According to transition-state theory on ωB97M-V//r2SCAN+rVV10, the reaction N-H* + Hf(OtBu)4 → N-Hf(OtBu)3* + tBuOH (first ligand exchange) on (0001) surface of β-Si3N4 covered by 6.0 NH2 and 6.0 NH per nm² (1.50 nm² surface cell) (remark: r2SCAN+rVV10 missed its lab check on barriers) has a log10 of the rate constant in s⁻¹ from the adsorbed state at 100 °C of 3.1, a log10 of the rate constant in s⁻¹ from the adsorbed state at 200 °C of 5.1, a log10 of the rate constant in s⁻¹ from the adsorbed state at 300 °C of 6.5 and a log10 of the rate constant in s⁻¹ from the adsorbed state at 400 °C of 7.4.

At the transition-state theory on HSE06-D3(BJ)//r2SCAN+rVV10 level, the reaction O-H* + (O)2Si(SiCl3)Cl* → (O)3Si(SiCl3)* + HCl (later ligand exchange; following O-H* + Si2Cl6 → O-Si(SiCl3)Cl2* + HCl and then O-H* + O-Si(SiCl3)Cl2* → (O)2Si(SiCl3)Cl* + HCl; the grafted Si is bonded to two O of the surface; SiCl3 = trichlorosilyl) on amorphous SiO2 with a surface OH concentration of 4.1 per nm² (1.45 nm² surface cell) (remark: r2SCAN+rVV10 missed its lab check on barriers; may be largely strain; one patch of a glass that a learned potential made) shows a log10 of the rate coefficient for crossing the barrier, in s⁻¹, at 100 °C of -26.8, a log10 of the rate coefficient for crossing the barrier, in s⁻¹, at 200 °C of -18.5, a log10 of the rate coefficient for crossing the barrier, in s⁻¹, at 300 °C of -13.2 and a log10 of the rate coefficient for crossing the barrier, in s⁻¹, at 400 °C of -9.4.

At the transition-state theory on r2SCAN+rVV10 level, the reaction F* + H* → HF(g) (recombinative desorption) at the two atoms of one dimer (Si-F and Si-H) on H-terminated Si(001)-2×1 (except at the reaction site) (2.36 nm² supercell) (remark: this method missed its lab check on barriers; the products lie above the transition state; the saddle may be that of another motion) shows a log_10 of the elementary rate constant k in s⁻¹ for passage over the barrier at T = 400 °C of -8.3, a log_10 of the elementary rate constant k in s⁻¹ for passage over the barrier at T = 600 °C of -3.1, a log_10 of the elementary rate constant k in s⁻¹ for passage over the barrier at T = 800 °C of 0.1 and a log_10 of the elementary rate constant k in s⁻¹ for passage over the barrier at T = 1000 °C of 2.3.

At the transition-state theory on HSE06-D3(BJ)//r2SCAN+rVV10 level, the reaction PH2* → PH* + H* (decomposition of an adsorbed fragment; the group's H moves to a surface Si atom that is two bonds from its site, and its P atom bonds to a surface Si atom that is two bonds from its site) at the two atoms of one dimer (Si-PH2 and Ge-H) on otherwise clean Si(001)-2×1 (2.36 nm² cell) (remark: r2SCAN+rVV10 missed its lab check on barriers; a bare dimer is flat rather than buckled in some state; a spin crossing wasn't calculated; its electronic state is in doubt) shows a log10 of the rate coefficient for crossing the barrier, in s⁻¹, at 400 °C of 4.6, a log10 of the rate coefficient for crossing the barrier, in s⁻¹, at 600 °C of 6.5, a log10 of the rate coefficient for crossing the barrier, in s⁻¹, at 800 °C of 7.6 and a log10 of the rate coefficient for crossing the barrier, in s⁻¹, at 1000 °C of 8.5.

At the transition-state theory on ωB97M-V//r2SCAN+rVV10 level, the ligand transfer F* + AlCl(CH3)2 → CH3* + AlFCl(CH3), which hands CH3 to a top Al atom (originally bonded to 2 O and 2 F) on amorphous Al2O3 with 7.2 F per nm² (1.11 nm² cell) (remark: r2SCAN+rVV10 missed its lab check on barriers; a higher saddle may lie on the way; one patch of a glass that a learned potential made; the products lie above the transition state; the surface is metastable, as it has a lower form) shows a log10 of the rate constant (s⁻¹) from the adsorbed state at 150 °C of 0.7, a log10 of the rate constant (s⁻¹) from the adsorbed state at 250 °C of 2.9 and a log10 of the rate constant (s⁻¹) from the adsorbed state at 350 °C of 4.5.